We ran transition-state theory on rev-vdW-DF2//r2SCAN+rVV10 on the reaction H2O(g) + C2H5* → OH* + C2H6(g) (exchange with a surface group; the molecule's H atom bonds to the surface group's C atom, and the rest of the molecule stays on the surface) at a surface Ga atom on H-passivated GaN(0001), except at the reaction site (three-quarters of the surface atoms H-terminated, an adjacent Ga among them, A = 1.05 nm² per cell) (remark: not checked against measurements) and found that its log10 of the reaction rate per free site in s⁻¹ from the gas at 1 Torr and 700 °C is 3.8, its log10 of the reaction rate per free site in s⁻¹ from the gas at 1 Torr and 900 °C is 3.7, its log10 of the reaction rate per free site in s⁻¹ from the gas at 1 Torr and 1100 °C is 3.5, its log10 of the rate constant in s⁻¹ from the adsorbed state at 700 °C is 8.5, its log10 of the rate constant in s⁻¹ from the adsorbed state at 900 °C is 9.2 and its log10 of the rate constant in s⁻¹ from the adsorbed state at 1100 °C is 9.7.
We ran DFT-r2SCAN on substitutional Si on the Ga site at the Ga-core 90° Shockley partial in gallium antimonide (F4̄3m) (Burgers vector 1/6⟨112⟩, line along ⟨110⟩, glide plane (111), core structure: glide set, with the double-period reconstruction, one defect per 17.3 Å of line) and found that its shortest bond length of Si at the dislocation core in the +1 charge state is 2.50 Å, its Löwdin Q(Si), core site, charge state +1 is 0.02 e, its distance from the dislocation core center to the most stable site, q = +1 is 0.9 Å and its excess Voronoi volume, in the undecorated dislocation core, of the lowest-energy site for defect charge +1 is -4.4 %.
We ran DFT-r2SCAN on an unsupported 0.65-nm-thick nanosheet with (112̄0) faces, made of molybdenum phosphide (P6̄m2) (thickness: 4 atomic layers, top-side adsorbate: ordered H at 5.6 atoms/nm², temperature: 300 K, transport direction: [11̄00]) (remark: not checked against measurements; magnetic here, unlike the bulk, perhaps spuriously; functionals differ widely on its moments) and found that its G_ball/W (ΔEF = -0.2 eV) is 2.27 G₀/nm, its G_ball/W (ΔEF = -0.1 eV) is 2.72 G₀/nm, its G_ball/W (ΔEF = +0.1 eV) is 2.41 G₀/nm and its G_ball/W (ΔEF = +0.2 eV) is 3.17 G₀/nm.
When subsurface sulfur occupying an interstitial position in Si-terminated NiSi₂(111) (2.0 S/nm², most stable site at a depth of 2.58–5.16 Å) is calculated with rev-vdW-DF2 (remark: a whole plane shifted sideways, so it may depend on the slab's size), the h_S above the clean-surface top atomic plane is -4.85 Å, the nearest-neighbor S–Ni distance is 2.09 Å, the nearest-neighbor S–Si distance is 2.12 Å and the Bader charge on S is -1.25 e.
We ran RPBE//rev-vdW-DF2 on dissociation of adsorbed Al(dmap)(CH₃)₂ into adsorbed Al(CH₃)₂ and adsorbed dmap on Al-terminated NiAl(100) (dmap: 1-dimethylamino-2-propoxide) (remark: this method puts whole depositions too far uphill) and found that its ΔE_rxn (species adsorbed separately) is -0.37 eV.
We ran RPBE//r2SCAN+rVV10 on the reaction N(g) → N(surface) on N-adsorbed Rh(100) (θ = 7.0 N/nm², initially adsorbate-free surface) (surface area of 1.15 nm² per cell) (remark: r2SCAN+rVV10 missed its lab check; r2SCAN+rVV10's magnetism here may be an artefact) and found that its average reaction energy from zero to this coverage is -5.13 eV.
We ran DFT-r2SCAN on a Zn atom (bonded to 4 O; 3.76 Å from the defect) at an O vacancy holding two H (charge 0; as two H on metals; the missing O was bonded to 2 In and 2 Zn; nearest metals Zn at 2.1 Å, Zn at 2.1 Å, In at 2.2 Å, In at 2.8 Å and Zn at 3.2 Å) in amorphous indium zinc oxide with an atomic In:Zn ratio of 1:5 (remark: not checked against measurements; a learned potential made the glass; with the core hole its sign may differ) and found that its initial-state Zn 1s core-level binding energy shift relative to the Zn average in the defect-free film is 0.14 eV and its initial-state Zn 1s core-level binding energy shift relative to the same atom in the defect-free structure is -0.05 eV.
When the N-decorated V_O near the interface between the (100) face of orthorhombic HfO₂ and amorphous SiO₂ (located 0.7 Å inside the orthorhombic HfO₂ layer from interface 1) is calculated with HISS (remark: one site in one model; shallow levels aren't counted; the defect moves or rebonds away from this site; includes a wider rearrangement of the stack; a more oxidized form may be more stable; its depth differs with its charge), the stable charge state with the Fermi level at the VBM of orthorhombic HfO₂ is 5 e and the stable charge q for EF at the CBM of orthorhombic HfO₂ is -1 e.
When Pb_Al in normal spinel magnesium aluminate is calculated with DFT-HSE06 (remark: a further charge may be stable; this method missed its lab check), the highest stable charge state is 1 e.
When Bi_Se in 2H-molybdenum diselenide (P6₃/mmc) is calculated with DD-RSH-CAM (remark: this method missed its lab check on levels), the zero-phonon line for electron capture in charge state 0 is 1.14 eV, the reorganization energy for electron capture by the q = 0 defect is 0.08 eV, the peak emission energy Eem for electron capture at charge 0 (if radiative) is 1.06 eV and the photoluminescence linewidth at 300 K for recombination of a conduction-band electron with the defect in charge state 0 is 0.15 eV.
We ran r2SCAN+rVV10 on the etch step (*Ge)(*Si)(*SiCl)SiCl + Cl(g) → (*Si)(*SiCl)SiCl2 + *Ge• (Cl• breaking the Si-Ge back bond, from the Si side; Ge in place of one of the site's Si neighbours) on Si(100)-(2×1), with one Cl on each dimer atom (1.18 nm² cell) (remark: this method missed its lab check on barriers; its electronic state is in doubt; other bonds change too; semilocal DFT tends to lower or remove radicals' barriers; the etchant has already bound at the start; the path was followed in a higher electronic state; the saddle may be that of another motion; without the halogen atom's spin-orbit coupling) and found that its TS energy relative to separated reactants is -0.18 eV.
When one C atom on free-standing monolayer h-BN with a tetravacancy centred on a missing N (the N and its three neighbours) whose 6 edge atoms are O (at the landing position) is calculated with r2SCAN+rVV10 (remark: bonds of the sheet break open; the atom pulls one of the sheet's from its place), the distance along the surface normal from the sheet mid-plane is 0.34 Å, the Bader charge on C is -0.27 e, the magnetic moment in the PAW sphere of C is 0.00 μB, the minimum guest-to-sheet carbon–oxygen distance r_min is 1.24 Å, the minimum guest-to-sheet carbon–boron distance r_min is 1.58 Å and the maximum atomic displacement Δr_max within the membrane is 2.07 Å.
When a free-standing (110) film of 4 cation layers cut from non-polar orthorhombic (Pbcn) Hf0.5Zr0.5O2 (indexed on a 5.0 × 5.7 × 5.2 Å cell, Hf and Zr in alternate planes, with 2 H2O taken up on each face per 39 Å² cell) is calculated with LDA on r2SCAN+rVV10 geometries (remark: the same calculation in r2SCAN+rVV10 missed its lab check), the specific surface energy (mean of both faces, relative to the crystal and free H2O at 0 K) is -0.17 J m⁻² and the ΔE_ads per H₂O vs. the bare slab (exothermic if negative) is -2.129 eV.
We ran DD-PBE0 on HSE06 geometries on O on C's site next to S on C's site in 4H-SiC (P63mc) (4H polytype, charge +1, spin 1/2, on the hexagonal site of C and the hexagonal site of C, about C1 symmetry, nucleus: Si with 3 C at 1.83 to 1.85 Å and 1 S at 2.18 Å, 3.05 Å from the atom with the most spin) (remark: probably depends on the cell's size; sensitive to the k-mesh; rough, as it's sensitive to the k-mesh; the isotropic part lacks core polarization) and found that its Si-29 contact hyperfine constant is -6.64 MHz and its silicon-29 dipolar hyperfine coupling constant (A∥ − A_iso)/2 is -5.08 MHz.
When an O atom (bonded to 1 Si at 1.63 Å and 2 Ga at 1.93 to 2.06 Å; 1.8 Å from the defect's centre; 0.6 Å into the amorphous SiO2 from the interface at the metal face (0001) of Al0.25Ga0.75N) at a Ga dangling bond (backed by three N) with added F (charge 0; at the interface at the metal face (0001) of Al0.25Ga0.75N) in a stack of Al₀.₂₅Ga₀.₇₅N capped with SiO₂ on its polar surfaces is calculated with HSE06 ΔSCF (remark: atoms' shifts narrowly missed their lab check; one small model of the interface; the passivant doesn't stay bonded at the defect; the defect has rebonded away from its first site), the defect-induced shift in the O 1s binding energy of the same atom is 0.89 eV.
When the gas-phase dissociative electron attachment e⁻ + Mo(NCMe)2 → Mo(NCMe)⁻ + MeCN (NCMe: acetonitrile) is calculated with PBE0-D3(BJ)//ωB97X-D3(BJ) (remark: not checked against measurements; a ground state's spin is unsure), the minimum energy thermochemically required for the reaction at 0 K is 1.19 eV.